Computed values

YNi2B2 in I4/mmm by DFT (LDA) -> formation enthalpy -0.51 eV/atom
Fe3Si2 in C2/m by DFT-r2SCAN -> volume 10.4 A^3/atom
BiTh2O5 in C2/m by DFT-PBE -> mass per unit volume 9.62 g/cm³, energy relative to competing phases 120 meV per atom, atomization energy per atom 6.88 eV/atom, total density of states (TDOS) at E_F 0.15 per eV per atom
GdCrC2 in Amm2, No. 38 by DFT-r2SCAN -> highest magnetic moment on any atom 6.96 μ_B, μ_0M_s 0.00 T, absolute spin polarisation at the Fermi level 0.0 %, E(lowest non-FM order) − E(FM) -69 meV per magnetic atom